First-principles data

compound  space group  case  method  remark  result
the gas-phase dissociative ionization e⁻ + Al(nPr)Cl → Al(nPr) + Cl⁺ + 2 e⁻  -  -  PBE0-D3(BJ)//ωB97X-D3(BJ)  not checked against measurements  0 K thermochemical limit for the reaction 16.79 eV
cubic Al3Sc (scandium trialuminide)  Pm-3m  exchange of a host Al atom with a neighboring Al vacancy, 2.89 Å jump with fractional vector 0.5, 0.5, 0  RPBE  not checked against measurements  migration barrier 0.90 eV